Sn12Au4Sr [Im-3, no. 204] / r2SCAN / imaginary part of the dielectric constant due to interband transitions at 0.5 eV 66 / imaginary part of the dielectric constant due to interband transitions at 0.75 eV 57 / imaginary part of the dielectric constant due to interband transitions at 1 eV 46 / imaginary part of the dielectric constant due to interband transitions at 1.25 eV 53 / imaginary part of the dielectric constant due to interband transitions at 1.5 eV 52 / imaginary part of the dielectric constant due to interband transitions at 2 eV 32
Sn2Mn [I4/mcm, no. 140] / r2SCAN / imaginary part of the dielectric constant due to interband transitions at 3 eV 19 / imaginary part of the dielectric constant due to interband transitions at 5 eV 6.8
In2CuMg [P4mm, no. 99] / r2SCAN / imaginary part of the dielectric constant due to interband transitions at 0.5 eV 63 / imaginary part of the dielectric constant due to interband transitions at 0.75 eV 78 / imaginary part of the dielectric constant due to interband transitions at 1 eV 43 / imaginary part of the dielectric constant due to interband transitions at 1.25 eV 39 / imaginary part of the dielectric constant due to interband transitions at 1.5 eV 33 / imaginary part of the dielectric constant due to interband transitions at 2 eV 14
GaPd6Sc5 [Immm, no. 71] / r2SCAN / imaginary part of the dielectric constant due to interband transitions at 0.5 eV 114 / imaginary part of the dielectric constant due to interband transitions at 0.75 eV 47 / imaginary part of the dielectric constant due to interband transitions at 1 eV 23 / imaginary part of the dielectric constant due to interband transitions at 1.25 eV 13 / imaginary part of the dielectric constant due to interband transitions at 1.5 eV 8.7 / imaginary part of the dielectric constant due to interband transitions at 2 eV 6.2
SnCu2AgTe4 [I-42m, no. 121] / r2SCAN+rVV10 / imaginary part of the dielectric constant due to interband transitions at 3 eV 7.8 / imaginary part of the dielectric constant due to interband transitions at 5 eV 8.7
Al5Zn2Ag4 [C2/m, no. 12] / r2SCAN / imaginary part of the dielectric constant due to interband transitions at 0.5 eV 58 / imaginary part of the dielectric constant due to interband transitions at 0.75 eV 54 / imaginary part of the dielectric constant due to interband transitions at 1 eV 47 / imaginary part of the dielectric constant due to interband transitions at 1.25 eV 44 / imaginary part of the dielectric constant due to interband transitions at 1.5 eV 44 / imaginary part of the dielectric constant due to interband transitions at 2 eV 36
SnAu9Ag2 [P4/mmm, no. 123] / r2SCAN / imaginary part of the dielectric constant due to interband transitions at 3 eV 7.9 / imaginary part of the dielectric constant due to interband transitions at 5 eV 4.8
AuLa4GeN [Cmcm, no. 63] / r2SCAN / imaginary part of the dielectric constant due to interband transitions at 0.5 eV 43 / imaginary part of the dielectric constant due to interband transitions at 0.75 eV 29 / imaginary part of the dielectric constant due to interband transitions at 1 eV 27 / imaginary part of the dielectric constant due to interband transitions at 1.25 eV 25 / imaginary part of the dielectric constant due to interband transitions at 1.5 eV 21 / imaginary part of the dielectric constant due to interband transitions at 2 eV 14
NiTa4As [I422, no. 97] / r2SCAN / imaginary part of the dielectric constant due to interband transitions at 0.5 eV 33 / imaginary part of the dielectric constant due to interband transitions at 0.75 eV 50 / imaginary part of the dielectric constant due to interband transitions at 1 eV 39 / imaginary part of the dielectric constant due to interband transitions at 1.25 eV 37 / imaginary part of the dielectric constant due to interband transitions at 1.5 eV 28 / imaginary part of the dielectric constant due to interband transitions at 2 eV 19
ScHfIrAu [P4mm] / r2SCAN / imaginary part of the dielectric constant due to interband transitions at 0.5 eV 69 / imaginary part of the dielectric constant due to interband transitions at 0.75 eV 50 / imaginary part of the dielectric constant due to interband transitions at 1 eV 45 / imaginary part of the dielectric constant due to interband transitions at 1.25 eV 24 / imaginary part of the dielectric constant due to interband transitions at 1.5 eV 17 / imaginary part of the dielectric constant due to interband transitions at 2 eV 9.3
Nb2AlB6 [P6/mmm] / r2SCAN / imaginary part of the dielectric constant due to interband transitions at 0.5 eV 25 / imaginary part of the dielectric constant due to interband transitions at 0.75 eV 19 / imaginary part of the dielectric constant due to interband transitions at 1 eV 24 / imaginary part of the dielectric constant due to interband transitions at 1.25 eV 23 / imaginary part of the dielectric constant due to interband transitions at 1.5 eV 25 / imaginary part of the dielectric constant due to interband transitions at 2 eV 23
SrAg4Ga2 [Cmmm] / r2SCAN / imaginary part of the dielectric constant due to interband transitions at 0.5 eV 35 / imaginary part of the dielectric constant due to interband transitions at 0.75 eV 38 / imaginary part of the dielectric constant due to interband transitions at 1 eV 35 / imaginary part of the dielectric constant due to interband transitions at 1.25 eV 21 / imaginary part of the dielectric constant due to interband transitions at 1.5 eV 19 / imaginary part of the dielectric constant due to interband transitions at 2 eV 11